We ran r2SCAN+D3(BJ) on 1T-TaSe2 [P-3m1] (-0.8% uniaxial strain along [11-20]) and found that its cell parameter a is 3.479 angstrom, its c lattice constant is 6.289 angstrom, its theoretical density is 8.577 g/cm^3, its average nearest-neighbour interatomic distance is 2.587 angstrom, its d_min(Ta–first shell) is 2.587 angstrom and its longest Ta–X distance (X = first-shell neighbor) is 2.591 angstrom. Experiment gives unstrained TaSe2 (1T, P-3m1) a = 3.477, c = 6.272 Å and a density of 8.569 g/cm³.